First-principles data

1. phosphosilicate glass with one P to eight Si (modelled as Si32P4O74), reaction P=O + H2O → P(OH)-OH of one molecule with one P=O bond, at one 1.45 Å bond picked for a low transition state, with the attacked P bonded to 4 O, and the double bond's O to 1 P: PBE0-D3(BJ) on r2SCAN+rVV10 geometries (remark: the glass is a bond-switching model) calculated E$_{g}$ (Γ point, unreacted cell without the molecule) 7.85 eV, calculated supercell band gap at Γ with the unreacted molecule nearby 7.66 eV, calculated E$_{g}$(Γ) at the transition state 7.36 eV, calculated Γ-point band gap of the product supercell 7.89 eV
2. amorphous SiCN:H dielectric whose H atomic fraction is 39% (represented by Si$_{36}$N$_{22}$C$_{28}$H$_{54}$), reaction Si-H + HF → Si-F + H2 of one molecule with one Si-H bond, single typical site, bond length 1.5 Å, target Si coordination: 1 H, 1 N, 2 C, leaving H coordination: 1 Si: r2SCAN+rVV10 (remark: the glass is a bond-switching model) calculated E$_{g}$ (Γ point, unreacted cell without the molecule) 3.89 eV, calculated supercell band gap at Γ with the unreacted molecule nearby 3.88 eV, calculated E$_{g}$(Γ) at the transition state 3.81 eV, calculated Γ-point band gap of the product supercell 3.88 eV
3. non-crystalline Hf$_{2}$Si$_{2}$O$_{5}$N$_{2}$, reaction Si-N + HF → Si-F + H-N of one molecule with one Si-N bond, one representative 1.7 Å bond, attacked Si coordinated by 2 O and 2 N, leaving N by 3 Si at 122° and 123° to that bond: PBE0-D3(BJ) on r2SCAN+rVV10 geometries (remark: a learned potential made the glass; the attacked bond doesn't fully break) calculated Γ-point band gap of the product supercell 4.96 eV
4. organosilicate glass (SiCOH) with one methyl group to each Si (modelled as Si22C22O33H66), reaction Si-O + HCl → Si-Cl + H-O of one molecule with one Si-O bond, at one 1.61 Å bond picked as typical, with the attacked Si bonded to 3 O and 1 C, and the leaving O to 2 Si at an angle of 149° to the bond: PBE0-D3(BJ) on r2SCAN+rVV10 geometries (remark: the glass is a bond-switching model) calculated E$_{g}$ (Γ point, unreacted cell without the molecule) 7.60 eV, calculated supercell band gap at Γ with the unreacted molecule nearby 7.74 eV, calculated E$_{g}$(Γ) at the transition state 7.56 eV, calculated Γ-point band gap of the product supercell 7.54 eV
5. non-crystalline MgSiO$_{3}$, reaction Si-O + H2O → Si-OH + H-O of one molecule with one Si-O bond, one representative site, d(Si–O) = 1.62 Å, ∠Si–O–Si = 122°, attacked Si bound to 4 O, leaving O to 2 Si: r2SCAN+rVV10 (remark: a learned potential made the glass; the attacked bond doesn't fully break) calculated Γ-point band gap of the product supercell 4.23 eV
6. organosilicate glass (SiCOH) with CH3/Si = 2/3 (Si$_{27}$C$_{18}$O$_{45}$H$_{54}$ model), reaction Si-CH3 + HCl → Si-Cl + CH4 of one molecule with one Si-CH3 bond, one site picked for a low-lying product, d(Si–C) = 1.85 Å, attacked Si bound to 3 O + 1 C, leaving C to 3 H + 1 Si, ∠Si–C–X = 111°, 111°, 111°: PBE0-D3(BJ) on r2SCAN+rVV10 geometries (remark: the glass is a bond-switching model) calculated E$_{g}$ (Γ point, unreacted cell without the molecule) 7.97 eV, calculated supercell band gap at Γ with the unreacted molecule nearby 8.02 eV, calculated E$_{g}$(Γ) at the transition state 5.65 eV, calculated Γ-point band gap of the product supercell 8.02 eV
7. amorphous hydrogenated silicon carbide (a-SiC:H) containing 42 at.% hydrogen (Si$_{40}$C$_{44}$H$_{60}$ model), reaction Si-C + H2 → Si-H + H-C of one molecule with one Si-C bond, at one 1.97 Å bond picked for a low transition state, with the attacked Si bonded to 3 C and 1 Si, and the leaving C to 2 H and 2 Si at angles of 103°, 110° and 130° to the bond: PBE0-D3(BJ) on r2SCAN+rVV10 geometries (remark: the glass is a bond-switching model) calculated E$_{g}$ (Γ point, unreacted cell without the molecule) 4.57 eV, calculated supercell band gap at Γ with the unreacted molecule nearby 4.55 eV, calculated E$_{g}$(Γ) at the transition state 4.16 eV, calculated Γ-point band gap of the product supercell 4.63 eV
8. amorphous SiBCN with 8% H (modelled as Si28B24N54C8H10), reaction Si-N + H2O → Si-OH + H-N of one molecule with one Si-N bond, at one 1.81 Å bond picked for a low product, with the attacked Si bonded to 4 N, and the leaving N to 2 B and 1 Si at angles of 98° and 110° to the bond: PBE0-D3(BJ) on r2SCAN+rVV10 geometries (remark: the glass is a bond-switching model; this glass's gap and easiest reactions may be those of defects) calculated E$_{g}$ (Γ point, unreacted cell without the molecule) 3.82 eV
9. OH-containing amorphous SiO$_{2}$ (OH/Si molar ratio 1/6, cell composition Si$_{36}$O$_{75}$H$_{6}$), reaction Si-OH + H2O → Si-OH + H2O of one molecule with one Si-OH bond, single site chosen for a low-energy product: bond length 1.62 Å, Si under attack bound to 4 O, departing O bound to 1 H and 1 Si with a bond angle of 116°: r2SCAN+rVV10 (remark: the glass is a bond-switching model) calculated E$_{g}$ (Γ point, unreacted cell without the molecule) 6.12 eV, calculated supercell band gap at Γ with the unreacted molecule nearby 5.88 eV, calculated Γ-point band gap of the product supercell 6.24 eV